DFT results

ordered CaTe0.5S0.5 in R-3m
functional: r²SCAN+rVV10
E_hull: 52 meV per atom
cohesive energy: 4.66 eV atom⁻¹
ρ_calc: 3.67 g/cm³
ΔEf with SOC: -2.149 eV atom⁻¹

Cu-Ag compound Cu3Ag in P-1
functional: DFT-r2SCAN
mean Bader charge on copper atoms: 0.04 e
mean Bader charge on silver atoms: -0.13 e

RbAg3SeS in C2/m
functional: DFT-r2SCAN
mean Bader charge on rubidium atoms: 0.82 e
mean Bader charge on silver atoms: 0.27 e
mean Bader charge on selenium atoms: -0.75 e
mean Bader charge on sulfur atoms: -0.88 e

Sr-Pd-Zn compound SrPdZn6 in P4/mmm
functional: DFT-r2SCAN
ε″ (interband, 3 eV): 5.7
ε″ (interband, 5 eV): 3.5

As2O8TlY in I-4m2
functional: r²SCAN + spin-orbit coupling
r2SCAN band gap with spin-orbit coupling: 2.21 eV

K2SeTe2U in C2/m
functional: r²SCAN+rVV10
DOS at the Fermi level: 0.17 per eV per atom

Ag-Au-Ga compound AgAu7Ga2 in I4/mmm
functional: DFT-r2SCAN
reflectivity at 450 nm: 57 %
reflectivity at 550 nm: 84 %
reflectivity at 633 nm: 89 %
reflectivity at 650 nm: 90 %

Pd-Pt-Ga compound Pd2Pt8Ga in C2/m
functional: DFT-r2SCAN
Fermi-level density of states g(EF) in the presence of SOC: 1.07 per eV per atom